Simulation summary

Task: estimate the r2SCAN ΔSCF on r2SCAN+rVV10 geometries result for a Zr atom (in C9H24N3Zr; bonded to 3 N, and to 3 O of the surface) of the adsorbed product of the step O-H* + Zr(NEtMe)4 → O-Zr(NEtMe)3* + HNEtMe on (001)-oriented monoclinic ZrO2 after surface hydroxylation (7.5 × 10¹⁴ OH/cm² in bridging sites) (at a coverage of 0.93/nm²) (remark: not checked against measurements; the product may have lower forms; less sure for a transition metal in a compound).
Answer: core-level Zr 3d5/2 binding-energy shift (relative to Zr bonded to 4 N in gaseous Zr(NEtMe)4) 0.53 eV, initial-state part of the Zr 3d5/2 shift (relative to Zr bonded to 4 N in gaseous Zr(NEtMe)4) 1.36 eV and final-state (screening) part of the Zr 3d5/2 shift (relative to Zr bonded to 4 N in gaseous Zr(NEtMe)4) -0.83 eV

Q: What does PBEsol ΔSCF on r2SCAN+rVV10 geometries give for a Zr atom (bonded to 4 N, and to Ni and Si of the surface) of intact adsorbed Zr(NMe2)4 on bare NiSi(010), in the setting Pnma, whose b is the shortest axis (coverage 0.44 per nm²) (remark: not checked against measurements; the thin slab distorts; the surface is metastable, as it has a lower form; partly dissociated, with a bond stretched by over 18%; less sure for a transition metal in a compound)?
A: The core-level Zr 3d5/2 binding-energy shift (relative to Zr bonded to 4 N in gaseous Zr(NMe2)4, after adding the adsorbate-free surface's work function) is 0.09 eV.

Q: What does r2SCAN ΔSCF on r2SCAN+rVV10 geometries give for a Zr atom (in C6H18N3Zr; bonded to 3 N, and to 2 N of the surface) of the adsorbed product of the step N-Zr(NEtMe)3* + NH3 → N-Zr(NH2)(NEtMe)2* + HNEtMe (earlier: Zr(NEtMe)4 binds at N-H and loses NEtMe as HNEtMe) on (0001) surface of β-Si3N4 with NH2 and NH coverages of 6.0 and 6.0 nm⁻² (at a coverage of 0.67/nm²) (remark: not checked against measurements; the product may have lower forms; less sure for a transition metal in a compound)?
A: The core-level Zr 3d5/2 binding-energy shift (relative to Zr bonded to 4 N in gaseous Zr(NEtMe)4) is -0.96 eV, the initial-state part of the Zr 3d5/2 shift (relative to Zr bonded to 4 N in gaseous Zr(NEtMe)4) is -0.23 eV and the final-state (screening) part of the Zr 3d5/2 shift (relative to Zr bonded to 4 N in gaseous Zr(NEtMe)4) is -0.73 eV.

Q: What does HSE06 ΔSCF on r2SCAN+rVV10 geometries give for a Zr atom (bonded to 4 Cl, and to F of the surface) of intact adsorbed ZrCl4 on amorphous SiO2 with 4.1 F per nm² (coverage 0.69 per nm²) (remark: not checked against measurements; one small patch, and a learned potential made the glass; the surface is metastable, as it has a lower form; less sure for a transition metal in a compound)?
A: The core-level Zr 3d5/2 binding-energy shift (relative to Zr bonded to 4 Cl in gaseous ZrCl4) is -0.65 eV.

Task: estimate the HSE06 ΔSCF on r2SCAN+rVV10 geometries result for a Zr atom (in C4H12N2Zr; bonded to 2 N, and to 3 O of the surface) of the adsorbed product of the step O-H* + O-Zr(NMe2)3* → (O)2Zr(NMe2)2* + HNMe2 (earlier: Zr(NMe2)4 binds at O-H and loses NMe2 as HNMe2) on hexagonal La2O3(0001) hydroxylated to 10.0 OH groups/nm² (at a coverage of 0.83/nm²) (remark: not checked against measurements; one of several forms of this termination; the surface is metastable, as it has a lower form; the product may have lower forms; a little less sure, as it converged slowly; less sure for a transition metal in a compound).
Answer: core-level Zr 3d5/2 binding-energy shift (relative to Zr bonded to 4 N in gaseous Zr(NMe2)4) -1.51 eV